{"formula": "Pd(111) with subsurface interstitial O", "case": "O coverage 5.0 atoms/nm² (3 per cell), most weakly bound atom at its most stable subsurface site within 2.15 Å of the surface, the rest staying adsorbed", "xc": "rev-vdW-DF2", "remark": "this method missed its lab check on pure metals", "energy relative to adsorbed O [eV]": 1.05}
{"formula": "O at a subsurface interstitial site of Al-terminated NiAl(100)", "case": "most favorable subsurface site in the 2.15–4.3 Å depth range for the most weakly adsorbed atom at a coverage of 10.6 O atoms per nm² (7 per supercell), the rest left on the surface", "xc": "RPBE on rescaled rev-vdW-DF2 geometries", "remark": "the same calculation in rev-vdW-DF2 missed its lab check on pure metals; the layer reconstructs the surface, and other reconstructions may be lower; a whole plane shifted sideways, so it may depend on the slab's size; metastable, as a structure with another adatom moved lies lower; reference state: metastable, as a structure with a displaced host atom lies lower", "energy relative to adsorbed O [eV]": 3.07}
{"formula": "Ru(10-11) with subsurface interstitial O", "case": "most favorable subsurface site in the 2.15–4.3 Å depth range for the most weakly adsorbed atom at a coverage of 15.1 O atoms per nm² (10 per supercell), the rest left on the surface", "xc": "r²SCAN+rVV10 on rescaled rev-vdW-DF2 geometries", "remark": "the same calculation in rev-vdW-DF2 missed its lab check on pure metals", "energy relative to adsorbed O [eV]": 2.23}
{"formula": "W(110) with subsurface interstitial O", "case": "O coverage 10.5 atoms/nm² (6 per cell), most weakly bound atom at its most stable subsurface site within 2.15 Å of the surface, the rest staying adsorbed", "xc": "BEEF-vdW on rescaled rev-vdW-DF2 geometries", "remark": "the same calculation in rev-vdW-DF2 missed its lab check on pure metals", "energy relative to adsorbed O [eV]": 3.79}
{"formula": "subsurface interstitial O under the Al/Co-terminated CoAl(110) surface", "case": "the most weakly bound atom of an adsorbed layer of 4.4 O atoms/nm² (3 per cell), with the others left on the surface, most stable site up to 2.15 Å deep", "xc": "rev-vdW-DF2", "remark": "this method missed its lab check on pure metals", "energy relative to adsorbed O [eV]": 1.64}
{"formula": "subsurface O interstitial at the Rh(211) stepped surface", "case": "O coverage 5.6 atoms/nm² (4 per cell), most weakly bound atom at its most stable subsurface site within 2.15 Å of the surface, the rest staying adsorbed", "xc": "BEEF-vdW on rescaled rev-vdW-DF2 geometries", "remark": "the same calculation in rev-vdW-DF2 missed its lab check on pure metals", "energy relative to adsorbed O [eV]": 1.91}
{"formula": "subsurface interstitial O under the Al/Ru-terminated RuAl(110) surface", "case": "the most weakly bound atom of an adsorbed layer of 5.3 O atoms/nm² (4 per cell), with the others left on the surface, most stable site up to 2.15 Å deep", "xc": "r²SCAN+rVV10 on rescaled rev-vdW-DF2 geometries", "remark": "the same calculation in rev-vdW-DF2 missed its lab check on pure metals; the slab may have a lower magnetic state", "energy relative to adsorbed O [eV]": 1.64}
{"formula": "Pt(111) with subsurface interstitial O", "case": "O coverage 10.6 atoms/nm² (5 per cell), most weakly bound atom at its most stable subsurface site within 2.15 Å of the surface, the rest staying adsorbed", "xc": "RPBE on rescaled rev-vdW-DF2 geometries", "remark": "the same calculation in rev-vdW-DF2 missed its lab check on pure metals; the layer reconstructs the surface, and other reconstructions may be lower", "energy relative to adsorbed O [eV]": 0.90}
{"formula": "atomic oxygen incorporated interstitially in tetragonal MoSi2 just below its Si-terminated (112) facet", "case": "most favorable subsurface site in the 2.15–4.3 Å depth range for the most weakly adsorbed atom at a coverage of 9.7 O atoms per nm² (8 per supercell), the rest left on the surface", "xc": "rev-vdW-DF2", "remark": "this method missed its lab check on pure metals; the layer reconstructs the surface, and other reconstructions may be lower; reference state: metastable, as a structure with another adatom moved lies lower", "energy relative to adsorbed O [eV]": 3.55}